First-principles data

crystal, symmetry, system, functional, result
Pt2SiY, Pnma, "Al dopant on a Si site, site fraction 1/8", MS0, DOS near E_F (about ±0.4 eV) 0.362 states/eV per atom
Ba2O5RbTa(100) surface, Immm, film thickness 8.1 Å, HSE06, surface energy 0.6 J/m²